Computed values

| formula | symmetry | method | remark | formation energy [eV/atom] | observed |
|---|---|---|---|---|---|
| orthorhombic calcium dihydride | - | PBE+D3(BJ) | doubtful: it includes the strain energy of another functional's geometry | -0.6 | formation enthalpy -186.2 kJ/mol, or -0.6433 eV/atom (298 K) |
| Sc2AsN | Cm | GGA-PBEsol | - | -1.4 | - |
| monoclinic Ge₂In₂STe₄ | No. 8 | r²SCAN | - | -0.2 | - |
| hexagonal Ta₆BSi₂ | No. 189 | GGA-PBE | - | -0.4 | - |
| tetragonal ruthenium palladium nickel silicide RuPdNi₂Si₈ | No. 123 | BLYP | doubtful: it includes the strain energy of another functional's geometry | -0.1 | - |
| monoclinic SnPbSeTe | No. 6 | LDA | doubtful: it includes the strain energy of another functional's geometry | -0.3 | - |
| cubic yttrium palladium germanide YPdGe | No. 216 | LDA | - | -0.8 | - |
| tetragonal indium mercury oxide InHgO | No. 123 | AM05 | - | -0.1 | - |
| Hf3SnO8 | Cmmm | SCAN | doubtful: it includes the strain energy of another functional's geometry | -3.3 | - |
| orthorhombic Cr₃Ru₃AsP₂ | No. 38 | GGA-PBE | - | -0.3 | - |
| trigonal lithium silver hydride LiAg₂H₆ | No. 150 | GGA-PBEsol | - | 0.2 | - |
| monoclinic Ag₂In₂Bi intermetallic | No. 8 | PET-OMAD-S (machine-learned potential) | doubtful: it relaxed to a cell whose proportions differ from the given one's by over 8% | 0.1 | - |
| orthorhombic zirconium tantalum silicide ZrTaSi₂ | No. 71 | GGA-PBE | doubtful: it includes the strain energy of another functional's geometry | -0.4 | - |
| monoclinic ordered Ga₀.₅Al₀.₅As | No. 8 | PET-MAD-S 1.6 (machine-learned potential) | - | -0.5 | - |
| SnGe3 | P-4m2 | r2SCAN+D3(BJ) | doubtful: it includes the strain energy of another functional's geometry | 0.0 | - |
| 3R-MoSSe | R3m | GGA-PBE | doubtful: it includes the strain energy of another functional's geometry | -0.8 | - |